With SevenNet-0 (machine-learned potential), we obtain for Ag2Al7 (P-31m) a GH of 13.29 GPa, a Hill-averaged Young's modulus of 37.68 GPa, an elastic stiffness coefficient c11 of 85.01 GPa, an elastic stiffness coefficient c12 of 65.14 GPa, an elastic stiffness coefficient c13 of 70.37 GPa and an elastic stiffness coefficient c33 of 117.6 GPa.

Calculations on the (110) surface of YScRuAg (P4mm) (9.3 Å film) with HSE06 (remark: doubtful: it includes the strain energy of another functional's geometry) yield a surface formation energy of 1.4 J/m^2.

With LDA (VWN), we obtain for the (100) surface of LaIrAl3 (I4mm) (8.6 Å film) (remark: doubtful: it includes the strain energy of another functional's geometry) a surface formation energy of 1.5 J/m^2.

With PBEsol, we obtain for Si substituting for Sb (Si_Sb) in Ca3InNSb2 (Immm, orthorhombic) (1 in every 10 substituted) a substitution energy of 1.8 eV.

Calculations on Sn2Si5C (I-4, tetragonal) with GFN1-xTB (tight binding) yield an elastic stiffness coefficient c44 of 48.91 GPa, an ω_max(Γ) of the simulation cell of 590.8 cm^-1, a Poisson's ratio (Hill) of 0.328, a longitudinal acoustic velocity (polycrystalline average) of 6.173 km s⁻¹, a transverse wave speed cT in a polycrystalline solid of 3.122 km s⁻¹ and a Debye temperature ΘD from the average sound velocity of 382.3 K.

Calculations on Zr substituting for Mo (Zr_Mo) in molybdenum diphosphide (Cmc2_1, orthorhombic) (1 in every 12 substituted) with HSE06 yield a substitution energy of -0.3 eV.

Calculations on Ag2SiS3 (Cmc2_1, orthorhombic) with LMBJ yield a hole conductivity effective mass (directional harmonic mean) of 1.117 m0.

Calculations on BaMgRu2O8 (I-4, tetragonal) with MACE-MPA-0 (machine-learned potential) (remark: doubtful: the cell and its end members may not have kept one structure) yield a ΔH_mix relative to BaRuO4 (I41/a) and MgRuO4 (I41/a) of 87.79 meV atom⁻¹.

Calculations on the (100) surface of HfAgGe2 (P4/nmm) (5.8 Å film) with rev-vdW-DF2 yield a calculated Eg of 0.0 eV.

Calculations on the (110) facet of MoCoGa (F-43m, cubic) (11.8 Å slab) with r²SCAN yield a WF of 4.5 eV.

Calculations on MgHgTe2 (Pmn2_1, orthorhombic) with DD-RSH-CAM yield a calculated Eg of 1.5 eV.

With r²SCAN, we obtain for a neutral Se-on-Sn antisite (Se_Sn) (site 2 of 2) in Pb3Sn3Se2Te4 (P-1, triclinic) (calculated in a cell of 36 atoms) a calculated widest band gap in the vicinity of the Fermi level of 0.234 eV and a calculated energy separation between the highest filled and lowest empty states of 0.234 eV.

Calculations on the neutral S vacancy (V_S) (site 5 of 5) in cadmium monosulfide (R3m, rhombohedral) (40-atom supercell, S-rich conditions) with PBEsol yield a formation energy of 2.9 eV.

With PET-OMAD-S (machine-learned potential), we obtain for V2MoPd (P4/mmm) a V/N of 14 Å3/atom.

Calculations on a 2D slab of Hf2ZrTi2S10 (C2/m, monoclinic) (1-layer slab) with r2SCAN+D3(BJ) yield a cleaving energy of 0.4 J/m^2.

Calculations on a neutral Mg vacancy in BaMg2AuZn (I4mm) (25-atom cell) with r²SCAN yield an electronic DOS in a window of about ±0.4 eV centered on the Fermi energy of 0.610 states/eV per atom.

Calculations on the (100) facet of V8Ir (I4/mmm, tetragonal) (8.9 Å slab) with r2SCAN+SOC yield a WF of 4.0 eV.

With PET-OMat-S (machine-learned potential), we obtain for the neutral Hf vacancy (V_Hf) (site 2 of 3) in Hf3Ti2W3C4 (P3m1, trigonal) (supercell size: 48 atoms, reference: pure elements) a formation energy of 4.2 eV.

With PBEsol, we obtain for the (101) facet of Ti2Te (I4/mmm, tetragonal) (13.0 Å slab) an electronic DOS in a window of about ±0.2 eV centered on the Fermi energy of 1.320 states/eV per atom.

With LDA, we obtain for a 2D slab of ZrPt2S2Se4 (Cm, monoclinic) (number of layers: 4) a calculated smallest direct gap of 0.865 eV.

With HSE06, we obtain for Li substituting for Pd (Li_Pd) in orthorhombic palladium monosilicide (1 in every 16 substituted) (remark: doubtful: it includes the strain energy of another functional's geometry) a substitution energy of 1.5 eV.

With LDA, we obtain for the (100) facet of Ni5In (Cmmm, orthorhombic) (5.5 Å slab) (remark: doubtful: it includes the strain energy of another functional's geometry) a surface formation energy of 2.3 J/m^2.

With SOGGA, we obtain for Mn5Co2 (C2/c) (remark: doubtful: it includes the strain energy of another functional's geometry) a ΔHf of -0.1 eV atom⁻¹.

With PBEsol, we obtain for HoAgTe2 (P-421m) a ΔHf of -0.9 eV atom⁻¹.

With HSEsol, we obtain for Zr3CoSi2 (Pnma, orthorhombic) a calculated Eg of 0.0 eV.

With r²SCAN, we obtain for BaMgPtGe2 (I-4m2, tetragonal) an electronic DOS in a window of about ±0.2 eV centered on the Fermi energy of 0.379 states/eV per atom.

With r2SCAN+rVV10, we obtain for Cl substituting for O (Cl_O) in SrLa2RuO6 (R-3, rhombohedral) (1 in every 24 substituted) (remark: doubtful) a calculated widest band gap in the vicinity of the Fermi level of 0.960 eV.

Calculations on a neutral N interstitial in Hf4ZrC4N (R3m) (40-atom cell) with HSE06 yield an electronic DOS in a window of about ±0.4 eV centered on the Fermi energy of 0.113 states/eV per atom.

With PBEsol, we obtain for BaMnIn3 (Pm-3m) an electronic DOS in a window of about ±0.4 eV centered on the Fermi energy of 0.547 states/eV per atom, a spin polarisation in the vicinity of the Fermi level of 8.71 %, a GH of 32.25 GPa, a Hill-averaged Young's modulus of 80.62 GPa, an elastic stiffness coefficient c11 of 147.5 GPa and an elastic stiffness coefficient c12 of 6.74 GPa.

Calculations on the (110) facet of Sc4FeGa3 (P4/mmm, tetragonal) (6.8 Å slab) with HSE06 yield an electronic DOS in a window of about ±0.2 eV centered on the Fermi energy of 0.441 states/eV per atom, a spin polarisation in the vicinity of the Fermi level of -8.31 % and a largest single-site spin moment (m_max) of 3.252 Bohr magnetons.

With HSE06, we obtain for Ca substituting for Sr (Ca_Sr) in Sr2Pd3 (C2/c, monoclinic) (1 in every 12 substituted) a substitution energy of -0.1 eV.

With LDA, we obtain for HfZrIBr3Cl2 (P1, triclinic) (remark: doubtful: it includes the strain energy of another functional's geometry) a ΔHf of -1.8 eV atom⁻¹.